DFT results

Calculations on rhombohedral SnSi4C5 (space group R3m, #160) with GFN1-xTB (tight binding) yield a hole effective mass mh* harmonically averaged over directions of 1.173 m_0, a Hill shear modulus of 121.9 GPa, a VRH-averaged elastic modulus E of 303.9 GPa, an elastic tensor component C11 of 397.1 GPa and an elastic tensor component C12 of 128.8 GPa. Calculations on tetragonal KScHf2O6 (space group I-42m, #121) with PBE+U yield a hole effective mass mh* harmonically averaged over directions of 1.226 m_0. Calculations on rhombohedral Sc4GaN5 (space group R-3m, #166) with PBEsol (remark: doubtful: the gap is so narrow that the bands may be inverted) yield a hole effective mass mh* harmonically averaged over directions of 0.620 m_0. With PBEsol, we obtain for monoclinic Zn2As2O7 (zinc pyroarsenate) (space group C2/m, #12) a hole effective mass mh* harmonically averaged over directions of 1.878 m_0. Calculations on InP (indium monophosphide) (biaxially strained by -1.2% in the (001) plane) with RPBE yield a hole effective mass mh* harmonically averaged over directions of 0.146 m_0. Experimentally, unstrained InP (F-43m) has a hole mass of 0.4 m_e (298 K). Calculations on monoclinic Sn4SSe7 (space group Pm, #6) with r2SCAN+D3(BJ) (remark: doubtful) yield a hole effective mass mh* harmonically averaged over directions of 0.474 m_0. Calculations on monoclinic BaSrIn2O5 (space group Cc, #9) (uniaxially strained by +0.5% along [100]) with PBEsol+D3 (remark: doubtful) yield a hole effective mass mh* harmonically averaged over directions of 0.776 m_0. Calculations on alpha-PbO2-type titanium(IV) oxide with GFN1-xTB (tight binding) yield a hole effective mass mh* harmonically averaged over directions of 1.052 m_0. Measurements on TiO2 (anatase, I41/amd) find a hole mass of 0.8 m_e. Calculations on cubic SrCaHf2O6 (space group Fm-3m, #225) with PBEsol (remark: doubtful) yield a hole effective mass mh* harmonically averaged over directions of 1.251 m_0. With PBE, we obtain for tetragonal K2BrI (space group P4/mmm, #123) a hole effective mass mh* harmonically averaged over directions of 1.228 m_0, a Hill shear modulus of 6.44 GPa, a VRH-averaged elastic modulus E of 16.36 GPa, an elastic tensor component C11 of 20.02 GPa and an elastic tensor component C12 of 11.16 GPa. Calculations on orthorhombic BaSrHfZrO6 (space group Pmmm, #47) (applied [001]–[010] shear of +2.25%) with PBEsol (remark: doubtful: the cells may differ in a second way, such as a distortion that only some of them made, so their differences needn't come from the stated change) yield a hole effective mass mh* harmonically averaged over directions of 1.198 m_0, a total energy per atom referenced to zero strain of -0.905 meV per atom and a shear stress τ of 2.004 GPa. Calculations on Y3InGa2N6 (space group P3m1) with r2SCAN yield a hole effective mass mh* harmonically averaged over directions of 0.747 m_0. Calculations on trigonal Ga2SeS (space group P3m1, #156) (pressurized to 4.5 GPa) with PBE+D3(BJ) yield a hole effective mass mh* harmonically averaged over directions of 0.267 m_0. With PBE, we obtain for orthorhombic CaSrTi2O6 (space group Amm2, #38) (biaxially strained by -1% in the (001) plane) a hole effective mass mh* harmonically averaged over directions of 1.258 m_0. With PBEsol, we obtain for orthorhombic Al3As2Sb (space group C2221, #20) a hole effective mass mh* harmonically averaged over directions of 0.208 m_0 and an energy relative to the I-4m2 ordering of -7.056 meV per atom. Calculations on orthorhombic CdInGaO4 (space group Imma, #74) (-2.25% biaxial strain parallel to (100), zero out-of-plane strain) with LDA yield a hole effective mass mh* harmonically averaged over directions of 1.293 m_0.